DFT results

With r²SCAN, we obtain for LaMnRuGe2 [I-4m2] a maximum local moment m_max of 3.37 Bohr magnetons, a magnetization of 0.35 T, a magnitude of the spin polarisation of the Fermi-level density of states of 36 % and an E(lowest non-FM order) − E(FM) of 36 meV per magnetic atom. With HSE06, we obtain for BeTe [F-43m] (carriers: electrons) a minimum direct CB1–CB2 splitting near the CBM (HSE06, up to 5 eV) of 0.69 eV. With r²SCAN, we obtain for cubic GaCu3Dy4 [Im-3m] a mean formation energy of a set of vacancies of 1.36 eV. With r²SCAN, we obtain for an orthorhombic Sn4Cu4Pr3(114) slab [Immm] an E_surf of 1.04 J/m².